Computed values

| formula | space group | method | remark | formation energy referenced to the Fmm2 phases of Cu₂HgSiS₂Te₂ and Cu₂HgSiSe₂Te₂ [meV atom⁻¹] |
|---|---|---|---|---|
| Cu₂HgSiSeSTe₂ | #8 | MS0 | doubtful: it includes the strain energy of another functional's geometry | -3.851 |